First-principles data

MoP4 (C2/c), (010) surface, 11.1 Å film; DFT-PBEsol; density of electronic states g(E) within roughly 0.2 eV on either side of the Fermi level 0.505 states/eV per atom
beta-Co, (001) surface plane, 10.4-Å-thick slab; MEAM (force field); surface energy σ 2.28 J/m²; vs lab value: Co (Fm-3m): mean surface energy 2.282 J/m² (high temperature, near melting point)